Calculated properties

Compound & Symmetry & System & Functional & ΔE$_{f}$ [eV/atom] & lab value \\
\hline
KLaO$_{2}$ & R-3m, #166 & - & r²SCAN & -2.87 & - \\
Cs2SrTa2O7 & I4/mmm & - & r²SCAN & -2.96 & - \\
Ca$_{3}$CdS$_{4}$ & C2/m, #12 & - & r²SCAN+rVV10 & -2.03 & - \\
PaGeSe & I4/mmm, #139 & - & r²SCAN+rVV10 & -1.16 & - \\
Ni$_{2}$SnTe$_{2}$ & P6$_{3}$/mmc, #194 & - & r²SCAN & -0.26 & - \\
BaAuBi & P6$_{3}$/mmc, #194 & - & r²SCAN+rVV10 & -0.92 & - \\
Si$_{5}$O(AsO$_{4}$)$_{6}$ & R-3, #148 & - & r²SCAN & -1.93 & - \\
KTcO$_{4}$ (potassium tetraoxotechnetate(VII)) & Pnma, #62 & - & r²SCAN & -1.84 & KTcO4 (I41/a): formation enthalpy = -1035.1 kJ/mol (298 K) \\
Pb$_{2}$(BF$_{4}$)ClF$_{2}$ & Cm, #8 & - & HSE06+D3 & -2.48 & - \\
CsCo$_{2}$P$_{2}$ & I4/mmm, #139 & - & r²SCAN+rVV10 & -0.59 & - \\
BiPO4 & I41/a & - & r²SCAN & -2.04 & BiPO4 (monoclinic, P21/c): formation enthalpy = -1173 kJ/mol \\
Ta$_{3}$Ni$_{4}$Sn$_{4}$ & I-42m, #121 & - & r²SCAN & -0.18 & - \\
NdNiAl & P-62m, #189 & - & GGA-PBEsol & -0.50 & - \\
La$_{2}$NiI & P6$_{3}$/mmc, #194 & spin-unpolarized & r²SCAN+rVV10 & -0.81 & - \\
NaPdH & P4/mmm, #123 & - & r²SCAN & -0.22 & - \\
TaV$_{2}$B$_{6}$ & P6/mmm, #191 & - & r²SCAN & -0.73 & - \\
AcRuGe & I4$_{1}$md, #109 & - & r²SCAN & -0.53 & - \\
BaP$_{3}$ & C2/m, #12 & - & r²SCAN+rVV10 & -0.85 & - \\
PaPt$_{2}$Sn & Fm-3m, #225 & - & r²SCAN & -0.80 & - \\
CsSn$_{2}$Br$_{4}$Cl & I4/mcm, #140 & - & r²SCAN+rVV10 & -1.25 & - \\
LaPdGe & P4/nmm, #129 & - & r²SCAN & -0.86 & - \\
PbHfO4 & Cmmm & - & r²SCAN & -2.35 & - \\
YNiAl & P-62m, #189 & - & r²SCAN & -0.59 & - \\
TaWMo & Fmm2 & - & r²SCAN+rVV10 & -0.08 & - \\
LaCuBC & P4/nmm & - & r²SCAN & -0.27 & - \\
LiBO$_{2}$ (lithium metaborate) & Pna2$_{1}$, #33 & - & r²SCAN & -2.56 & LiBO2 (P21/c): formation enthalpy = -246.7 kcal/mol (298 K) \\
PbSnI4 & C2/m & - & r²SCAN+rVV10 & -0.63 & - \\
NpIr$_{2}$Si$_{2}$ & I4/mmm, #139 & - & r²SCAN & -1.03 & - \\
ScSF & P4/nmm & - & r²SCAN & -3.01 & - \\
Ti$_{5}$Sb$_{3}$ & I4/mcm, #140 & - & r²SCAN & -0.52 & - \\
Li$_{3}$Ba$_{4}$SiP$_{2}$ & Pm, #6 & - & r²SCAN & -0.78 & - \\
Ca2TeS & R-3m & - & r²SCAN & -2.14 & - \\